With transition-state theory on HSE06-D3(BJ)//r²SCAN+rVV10, we obtain for the reaction O-[C3H9Si]* + HfCp(NMe2)3 → O-Hf(C5H5)(NMe2)2* + [C3H9Si]NMe2 (HfCp(NMe2)3 = (cyclopentadienyl)tris(dimethylamido)hafnium) at a full inhibitor layer of (dimethylamino)trimethylsilane (bound by SiMe3(NMe2) + H* → SiC3H9* + C2H7N; 2.8 per nm²), less one molecule per cell, on amorphous SiO2 with 4.1 OH per nm² (1.45 nm² cell, gas at 10 Pa) (remark: not checked against measurements; one patch of a glass that a learned potential made; the slab has a lower form; with estimated vibrations) a base-10 logarithm of the unimolecular rate constant from the adsorbed state in s⁻¹ at 250 °C of -15.4.